Simulation summary

- Cu_Al in RuAl(110) (Al/Ru-terminated, site depth 2.1 Å): rev-vdW-DF2 (remark: this method missed its lab check on pure metals) Cu_Al defect formation energy with chemical potentials from solid Cu and solid Al 2.18 eV, energy of the impurity at this site relative to the same kind of site 4.2 Å deep (negative means more stable here) 0.00 eV
- Si (silicon), F-vacancy pair (F(i)–V(Si)), charge 0, spin 1/2, about Cs symmetry, nucleus: Si with 3 Si at 2.35 to 2.48 Å, 3.84 Å from the atom with the most spin, mean of 2 alike: PBEsol on HSE06 geometries N↑ − N↓ in the atom's Voronoi cell 0.026 electrons
- perovskite-type SrHfO3 co-doped on the Hf sublattice with 1 Sc and 1 Ta per 8 formula units, minimum-energy configuration among those sampled, fully optimized, P-1 symmetry, a ≤ b ≤ c in pseudocubic notation: PBEsol on r²SCAN+rVV10 geometries (remark: not checked against measurements) mean Sr Born charge Z* parallel to a 2.49 e, ⟨Z*bb⟩ of Sr 2.53 e, mean Born effective charge Z*cc of Sr 2.53 e, mean Hf Born charge Z* parallel to a 5.73 e, ⟨Z*bb⟩ of Hf 5.78 e, mean Born effective charge Z*cc of Hf 5.76 e
- Co (0001) surface, no adsorbates, etch step CHF3(g) → CHF2 (on 2 Co) + F (on 3 Co) (CHF3 breaking its C-F bond), surface unit cell of 0.84 nm²: r²SCAN+rVV10 atomic charge of the reacting Co atom at the transition state from Bader analysis 0.13 e, atomic charge of the reacting C atom at the transition state from Bader analysis 1.53 e, atomic charge of the reacting F atom at the transition state from Bader analysis -0.69 e
- SiClF(a) → SiF(a) + Cl(a) step on the C49-TiSi2(021) slab terminated by Si (bulk cell with a < c < b): harmonic transition-state theory on optB88-vdW//rev-vdW-DF2 (remark: the same calculation in rev-vdW-DF2 missed its lab check on barriers) log10(kf/s⁻¹) at 200 °C 6.6, log10(kf/s⁻¹) at 300 °C 7.6, log10(kf/s⁻¹) at 400 °C 8.3, log10 kb (s⁻¹ per site, unit coverages) at 300 °C 3.6
- NH2N adsorbed on Mo(321): optB88-vdW//rev-vdW-DF2 (remark: the same calculation in rev-vdW-DF2 missed its lab check) formation energy with NH3(g) and H2(g) as reference states -0.24 eV
- amorphous SiO2 with 4.1 OH/nm², reaction Hthd → thd* + H* (by O-H scission, opening one of the surface's Si-O bonds; Hthd = 2,2,6,6-tetramethyl-3,5-heptanedione (enol)), 1.45 nm² surface unit cell: HSE06-D3(BJ)//r²SCAN+rVV10 (remark: not checked against measurements; one patch of a glass that a learned potential made; the slab has a lower form) ΔE_rxn (separated reactants → adsorbed products, surface annealed) -0.63 eV
- anatase (titanium dioxide), Pd interstitial defect: G₀W₀@r²SCAN + r²SCAN relaxation energies (remark: a lower state may be missing; less sure for a partly filled d or f shell; an unsure finite-size correction; the host's gap is unsure; not converged with the cell's size; not checked against measurements) transition level ε(2+/4+) measured from the VBM 1.14 eV
- bare Ru(0001) slab, reaction RuO4 → RuO3* + O* at a full inhibitor layer of thiophene (bound by thiophene → C4H4S*; 2.5 per nm²), 1.57 nm² surface unit cell: rev-vdW-DF2//r²SCAN+rVV10 (remark: not checked against measurements; other bonds change too) ΔE, separated reactants → adsorbed products -2.93 eV
- a Si vacancy near the interface of SiO2 on Si(110), 8.6 Å into the Si from interface 1, at a site bonded to 4 Si, Fermi level at the VBM of Si, against Si: r²SCAN (remark: one site in one model; not checked against measurements) E^f (q = +2) 4.29 eV, E^f (q = +1) 4.01 eV, E^f (q = 0) 3.99 eV, E^f (q = -1) 4.50 eV, E^f (q = -2) 5.21 eV
- reaction IrCp(CO)* → Ir(CO)* + (Cp)* on Ir(111): rev-vdW-DF2 (remark: this method missed its lab check) transition-state energy relative to the adsorbed reactant 0.52 eV
- amorphous gallium-zinc oxide (5:1 Ga:Zn), O atom (neighbours Ga at 1.86 Å (which has 4 O), Ga at 1.89 Å (3 O), Ga at 1.90 Å (4 O); 2.96 Å from the defect) at an O vacancy (charge +1; the missing O was bonded to 2 Ga and 2 Zn; nearest metals Ga at 1.8 Å, Zn at 2.0 Å, Zn at 2.2 Å, Ga at 2.3 Å and Ga at 3.2 Å): LAK on r²SCAN geometries (remark: not checked against measurements; a learned potential made the glass; this form is never the stable one in HSE06) isotropic component of the ¹⁷O hyperfine tensor -70.0 MHz, smallest-magnitude ¹⁷O A-tensor principal component -61.1 MHz, intermediate-magnitude principal value of the ¹⁷O hyperfine tensor -61.3 MHz, largest-magnitude principal component of the oxygen-17 hyperfine interaction -87.7 MHz
- AlH(CH3)2Cl on Al-terminated θ-CuAl2(001): RPBE//rev-vdW-DF2 (remark: the same calculation in rev-vdW-DF2 missed its lab check; an adsorbate has partly split) formation energy w.r.t. Al(s) + CH4(g) + HCl(g) + H2(g) -0.49 eV
- m-hafnium oxide, Mo interstitial defect, spin-polarized, total moment 1 μB at charge state -1 and 0 μB at charge state -2: HSE configuration-coordinate difference ΔQ between the q = -1 and q = -2 equilibrium geometries 5.61 amu^½ Å, largest atom displacement on changing charge state, -1/-2 0.29 angstrom
- corundum (alumina), H-vacancy pair (H(i)–V(O)), charge 0, spin 1/2, about C1 symmetry, nucleus: Al with 5 O at 1.85 to 2.07 Å, 2.72 Å from the atom with the most spin: DD-PBE0 on HSE06 geometries (remark: this charge is never the stable one; the isotropic part lacks core polarization) ²⁷Al Fermi contact coupling A_iso 318 MHz, axial part b of the aluminum-27 hyperfine interaction (A∥ = A_iso + 2b) 17.3 MHz
- gas-phase reaction SiH3(NH2) → SiH3 + NH2: a collision-limit estimate on ωB97M(2)//PBE0-D3(BJ) (remark: not checked against measurements) log10 of the upper-bound first-order rate constant (s⁻¹) in the high-pressure limit at 200 °C -30.1, log10 of the upper-bound first-order rate constant (s⁻¹) in the high-pressure limit at 300 °C -21.7, log10 of the upper-bound first-order rate constant (s⁻¹) in the high-pressure limit at 400 °C -15.9